{"formula": "YSbAt₆", "sg": "C2, #5", "case": "121Sb nuclear gamma resonance (NGR) spectrum", "xc": "r2SCAN+rVV10", "Sb isomer shift relative to InSb [mm/s]": -7.69, "antimony nuclear quadrupole coupling e²Qq [mm/s]": 0.66, "electric field gradient Vzz at Sb [×10²¹ V/m²]": -1.50, "ηQ(Sb)": 0.33}
{"formula": "RbOH·H₂O", "sg": "Cmc2₁, #36", "xc": "r2SCAN shifted to the HSE06 gap", "n∞": 1.51, "ion-clamped dielectric constant": 2.29, "refractive index at a wavelength of 589 nm": 1.52, "static electronic birefringence": 0.035, "optical birefringence at 589 nm": 0.037, "Abbe number (νd)": 71}